Simulation summary

formula, symmetry, system, measured, method, remark, result
ordered NbTe₀.₇₅S₀.₂₅Se, -, sheet, -, LDA, -, mean nearest-neighbour distance 2.566 Å; thickness t measured between outermost atomic centres 3.557 Å; lattice constant a 6.865 Å; average distance from S to its 3 nearest neighbors 2.419 Å; average distance from Te to its 3 nearest neighbors 2.769 Å
GeSiN₂O(010) surface, Cm, film thickness 6.0 Å, -, PBE, -, surface energy per unit area 1.75 J/m²
MnSe2, Pa-3, "(001) surface, 5.8 Å film", -, PBEsol, not the ground state, surface energy per unit area 0.59 J/m²
2H-WSSe, -, "sheet, 3-layer slab", -, PBE+D3(BJ), doubtful, ionisation energy 3.67 eV
YScTa2Ga4As4, C222, "neutral As vacancy (14-fold site), 24-atom cell, from the pure elements", -, PBEsol, -, defect formation energy 1.90 eV
ordered Mg₀.₅Cd₀.₅SnO₃, R3, "Mgᵢ⁰ defect, pure-element reservoirs, 40-atom supercell", -, PBE, -, defect formation energy 0.32 eV
InGa₃Al₂P₆, P1, -, -, PBE, -, harmonic average of the effective mass of holes over crystal directions 0.246 m_e; Ga₂AlP₃–In₂AlP₃ mixing energy (Imm2 endmembers as reference) 7.335 meV per atom
InGaO₃, R32, "Sn(In) defect, substituted fraction x = 1/8", -, PBE, -, "lattice constant a 5.359 Å; length of lattice vector c 14.18 Å; doped-site bond distance d_avg, averaged over the 6 nearest neighbours 2.133 Å; change in cell volume per atom 0.936 %"
Hg₃Zn₃Te₂SSe₃, P31m, -, -, PET-OMAD-S+D3(BJ) (machine-learned potential), -, formation energy per atom -0.29 eV per atom
berndtite (SnS₂), P-3m1, "sheet, 3-layer slab", SnS2 (P-3m1): ionisation energy 6.54 eV, HSE06@PBE, -, ionisation energy 7.22 eV
MgHgSeTe, P3m1, -, -, PBEsol, -, average volume per atom 30.9 Å³ per atom
K₃AuSi₄, Pmmn, -, -, PBEsol, -, me* 0.57 m_e